Computed values

r2SCAN+rVV10 predicts that a surface Zr atom (bonded to 7 O; 1.6 Å below the adsorbate-free surface's top heavy atom) beside reacted H2O2 (split into HO2 (on Zr) and H (on O)) on hydroxylated monoclinic ZrO2(-111), with 4.5 bridging OH per nm² (coverage 0.75 per nm²) (remark: other products may be lower) has a minimum Zr–O bond length of 2.03 Å and a longest Zr–O bond length of 2.44 Å.